First-principles data

4H-CSi (P63mc, hexagonal), B–B complex (B_Si–B_Si), 4H polytype, charge -1, spin 1/2, on the hexagonal site of Si and the hexagonal site of Si, about C1 symmetry, nucleus: Si with 4 C at 1.87 to 1.90 Å, 1.87 Å from the atom with the most spin, mean of 2 alike | r2SCAN on HSE06 geometries | net spin on the atom (in its Voronoi cell) 0.008 electrons
monoclinic HfO2 (P21/c, monoclinic), Ta at an interstitial site, charge 0, spin 1/2, about C1 symmetry, nucleus: Hf with 7 O at 2.03 to 2.26 Å, 5.19 Å from the atom with the most spin | PBEsol on HSE06 geometries | net spin on the atom (in its Voronoi cell) 0.008 electrons
diamond cubic Si (Fd-3m), interstitial Hf, charge +2, spin 1, about C3v symmetry, nucleus: Si with 4 Si at 2.34 to 2.45 Å and 1 Hf at 2.85 Å, 2.85 Å from the atom with the most spin, mean of 3 alike | PBEsol on HSE06 geometries (remark: the ground state is unsure) | net spin on the atom (in its Voronoi cell) 0.099 electrons
beta-Si3N4 (P63/m), P on N's site, charge +1, spin 1/2, on the N site with 3 Si at a mean 1.73 Å, about C3h symmetry, nucleus: Si with 4 N at 1.72 to 1.73 Å, 4.38 Å from the atom with the most spin, mean of 6 alike | r2SCAN on HSE06 geometries (remark: this charge is never the stable one) | net spin on the atom (in its Voronoi cell) 0.001 electrons
α-quartz SiO2 (P3221), vacancy of O, charge -1, spin 1/2, about C1 symmetry, nucleus: Si with 3 O at 1.66 to 1.70 Å and 1 Si at 2.43 Å, 2.43 Å from the atom with the most spin | r2SCAN on HSE06 geometries (remark: a lower, rearranged state exists) | net spin on the atom (in its Voronoi cell) 0.288 electrons
zincblende GeSi, C–H complex (C_Si–H_i), an ordered alloy, charge 0, spin 1/2, about C3v symmetry, nucleus: Ge with 4 Si at 2.39 to 2.40 Å, 7.54 Å from the atom with the most spin, mean of 3 alike | PBEsol on HSE06 geometries | net spin on the atom (in its Voronoi cell) 0.008 electrons
orthorhombic N2OSi2 (Cmc21, orthorhombic), vacancy–vacancy complex (V_O–V_Si), charge -1, spin 1/2, about C1 symmetry, nucleus: Si with 3 N at 1.63 to 1.78 Å and 1 O at 1.67 Å, 4.45 Å from the atom with the most spin | r2SCAN on HSE06 geometries | net spin on the atom (in its Voronoi cell) 0.006 electrons